Simulation summary

HfSn2, (0001) film, about 13 Å thick, with Sb for the outermost Sn by r2SCAN => work function Φ 4.18 eV
Ag2Ni3Sn2(010) (No. 8), 10.0 Å film by r2SCAN => work function Φ 4.50 eV